Calculated properties

Task: estimate the MACE-MPA-0 (machine-learned potential) result for Fe4P (Pm-3m).
Answer: arithmetic mean of the Voigt and Reuss shear moduli 59.44 GPa, VRH Young's modulus 157.3 GPa, single-crystal elastic constant C11 358.3 GPa, single-crystal elastic constant C12 42.81 GPa and single-crystal elastic constant C44 26.58 GPa
Experimentally, Fe4P (amorphous) has a Young's modulus of 130 GPa.